## B1 N1, 2D slab, +3% in-plane biaxial strain
Tersoff (force field) results
softest optical mode frequency at q = 0 (negative if unstable): 896.0 cm^-1

## rock salt SiC (Fm-3m, #225), +3.6% uniaxial strain parallel to [111]
PBE+D3(BJ) results
softest optical mode frequency at q = 0 (negative if unstable): 358.4 cm^-1

## Ge3 N8 Si3 (P-6, #174), (0001) plane strained biaxially by +0.5%
DFT (PBE) results
softest optical mode frequency at q = 0 (negative if unstable): 137.0 cm^-1
orientationally averaged electronic relative permittivity εr,∞: 4.710
static refractive index n(0) averaged over directions: 2.170
refractive index difference ne − no: 0.011

## hcp Cu (P63/mmc), +1.6% biaxial strain in the (0001) plane, other dimensions held
GFN1-xTB (tight binding) results
softest optical mode frequency at q = 0 (negative if unstable): 63.74 cm^-1

## 1T-PtS2 (P-3m1, #164)
DFT (LDA) results
softest optical mode frequency at q = 0 (negative if unstable): 296.7 cm^-1

## Be1 Cd3 S3 Se1 (R3m, #160)
PET-OMAD-S (machine-learned potential) results
softest optical mode frequency at q = 0 (negative if unstable): 52.82 cm^-1

## tetragonal BiOBr, +1.5% uniaxial strain parallel to [100]
r2SCAN+D3(BJ) results
softest optical mode frequency at q = 0 (negative if unstable): 55.49 cm^-1

## Cd1 P2 (Pna21, #33)
DFT (PBE) results
softest optical mode frequency at q = 0 (negative if unstable): 56.25 cm^-1

## As6 Ga5 In1 (P3m1, #156)
DFT (r2SCAN) results
softest optical mode frequency at q = 0 (negative if unstable): 35.54 cm^-1

## Co3 Pd1 (P-6m2, #187)
PET-OMat-S (machine-learned potential) results
softest optical mode frequency at q = 0 (negative if unstable): 90.45 cm^-1

## RbCaInP2 (P-4m2), +2.4% biaxial strain in the (001) plane
MACE-MPA-0 (machine-learned potential) results
softest optical mode frequency at q = 0 (negative if unstable): 35.85 cm^-1

## Mg1 Pd1 (P4/mmm, #123)
DFT (PBEsol) results
softest optical mode frequency at q = 0 (negative if unstable): 239.3 cm^-1